First-principles data

According to PET-MAD-S 1.6 (machine-learned potential), Al3PAs2 (Imm2) (remark: without LO-TO splitting) has an ω_max(Γ) of 413 1/cm.